a (0 0 1)-oriented CsVS2 surface (C2/c) (10.3 Å film) was studied in r²SCAN, where its electron affinity equals 3.5 eV. Within HSE06, a (0 1 0)-oriented Ga2SSe2 surface (Cm) (7.5 Å film) is found to have an electron affinity of 3.5 eV. Within HSE06, substitutional vanadium on the Zr site in a sheet of Hf2ZrS4Se2 (1 in 4) is found to have an electron affinity of 5.5 eV. Within r²SCAN, a (1 1 0)-oriented CsIF surface (I4/mmm) (12.3 Å film) is found to have an electron affinity of 3.0 eV. a (1 1 0)-oriented Na2LiRhH6 surface (Fm-3m) (10.2 Å film) was studied in WC, where its electron affinity equals 2.7 eV. a (1 0 0)-oriented In4AlP3Sb2 surface (I-4m2) (8.6 Å film) was studied in GGA-PBEsol, where its electron affinity equals 4.0 eV. a (11-20)-oriented ordered Hg0.6Zn0.4Te surface (R3m) (4.5 Å film) was studied in HSE06, where its electron affinity equals 3.3 eV. a (0 0 1)-oriented CsAuSe3 surface (C2/c) (14.1 Å film) was studied in r2SCAN+SOC, where its electron affinity equals 3.3 eV. a (11-20)-oriented CsInVCl6 surface (P312) (13.0 Å film) was studied in r²SCAN (remark: not the ground state), where its electron affinity equals 3.7 eV. a (0 0 1)-oriented RbK2H2F surface (I4/mmm) (8.4 Å film) was studied in HSE06, where its electron affinity equals 0.7 eV. Within r2SCAN+D3(BJ), a sheet of SnPt3S8 (P2/m) (1 layer) is found to have an electron affinity of 4.8 eV. Within GGA-PBEsol, a (1 0 0)-oriented SrAu2SiSe4 surface (I222) (9.8 Å film) is found to have an electron affinity of 3.6 eV. Within GAM, a (1 0 0)-oriented FeSO4 surface (Pmn21) (5.9 Å film) (remark: not the ground state) is found to have an electron affinity of 4.8 eV. The (11-20) surface of MgGeSb2 (P3m1) (4.4 Å film) was studied in r²SCAN, where its electron affinity equals 4.3 eV. S substituting for O in a sheet of NiO2 (1 in 24) was studied in AM05 (remark: doubtful), where its electron affinity equals 6.3 eV. S substituting for Te (next to 3 Sb) in a sheet of ScSbSe2Te (1 in 6) was studied in r²SCAN (remark: doubtful), where its electron affinity equals 4.0 eV.